DFT results

Sn4S7Se (space group No. 8), 2D sheet, 1 ML by PBE+D3 (remark: doubtful) → mean electron mass 0.37 electron masses
Hg3CdZn2Te6 (space group No. 8) by DFT-r2SCAN → mean electron mass 0.04 electron masses
Ga2Al3P2As3 (space group Imm2) by DFT-PBE (remark: doubtful) → mean electron mass 0.38 electron masses
ZrHf2S6 (space group No. 12), 2D sheet, 2L by PBE+D3(BJ) (remark: doubtful) → mean electron mass 0.46 electron masses
SiGeCO6 (space group No. 3) by DFT (LDA) → mean electron mass 0.76 electron masses
Bi2Sb4Se6Te3 (space group No. 12) by PBE+D3(BJ) → mean electron mass 0.11 electron masses
Hf4ZrSe10 (space group C2/m), sheet, 1 layer by vdW-DF-C09 (remark: doubtful) → mean electron mass 0.37 electron masses
ZnSiCl6, 2D sheet by DFT (LDA) → mean electron mass 1.96 electron masses
Al4B2P5N (space group No. 1) by PBEsol+D3 → mean electron mass 0.47 electron masses
GaInS2 (space group No. 164), 2D sheet, 2L by PBE+D3(BJ) → mean electron mass 0.21 electron masses
TiZrHf2S8 (space group No. 10), 2D sheet, 2L by vdW-DF-C09 → mean electron mass 0.53 electron masses
ZnSn5O6 (space group No. 6) by DFT (LDA) → mean electron mass 0.41 electron masses
Mo2S3Se (space group Pm), sheet, 2 layers by r²SCAN+D3(BJ) → mean electron mass 0.47 electron masses
In3P2As (space group No. 119) by DFT-PBEsol (remark: doubtful: the gap is so narrow that the bands may be inverted) → mean electron mass 0.02 electron masses
B-Nb2O5 by DFT-r2SCAN → mean electron mass 1.24 electron masses [experimental value: Nb2O5 (phase not stated): electron mass 3 m_e (density-of-states)]
Bi2Sb2S3TeSe2 (space group No. 6) by PBE+D3(BJ) → mean electron mass 0.21 electron masses
NbTaLiNaO6 (space group No. 146) by DFT-PBEsol → mean electron mass 1.36 electron masses
SnSiO4 (space group No. 5) by DFT-PBE → mean electron mass 0.62 electron masses
CdTeMoO6 (space group No. 113), 2D sheet, 1 ML by DFT-r2SCAN → mean electron mass 1.09 electron masses
W2Se3Te (space group No. 12) by vdW-DF-cx → mean electron mass 0.52 electron masses
Ge3Sb2SeS2Te3 (space group No. 8) by DFT-r2SCAN → mean electron mass 0.17 electron masses
Ga2In2SSe3 (space group No. 8), 2D sheet, 2L by PBE+D3(BJ) → mean electron mass 0.15 electron masses
Li3PSeS3 (space group No. 8) by PBE+D4 (remark: doubtful) → mean electron mass 1.12 electron masses
Sn3S5Se (space group No. 8) by DFT (LDA) (remark: doubtful) → mean electron mass 0.35 electron masses
NbTa6SbN8O8 (space group No. 1) by DFT-PBE (remark: doubtful) → mean electron mass 1.99 electron masses
As4S3Se3 (space group No. 8) by PBE+D3(BJ) → mean electron mass 0.17 electron masses
GaInAl2P4 (space group No. 111) by rSCAN (remark: doubtful) → mean electron mass 0.21 electron masses
GaInSe3 (space group No. 160), 2D sheet, 1 ML by r²SCAN+rVV10 → mean electron mass 0.16 electron masses
Li4Cl3Br (space group No. 12) by DFT-PBE → mean electron mass 0.44 electron masses
Ga3AsPN (space group P21) by r²SCAN+rVV10 → mean electron mass 0.13 electron masses
delta-GaSe, 2D sheet, 2L by rev-vdW-DF2 → mean electron mass 0.13 electron masses
B3P2N (space group No. 36) by GFN1-xTB (tight binding) → mean electron mass 0.61 electron masses